First-principles data

| Compound | Symmetry | Method | Result |
|---|---|---|---|
| CuAu<sub>3</sub>Ag<sub>2</sub>Zn<sub>8</sub> | #6 | GGA-PBEsol | volume 16 Å³/atom |
| PtCo2Cu2Al5 | C2/m | BEEF-vdW | density of states within about 0.4 eV of the Fermi level 0.452 states/eV per atom |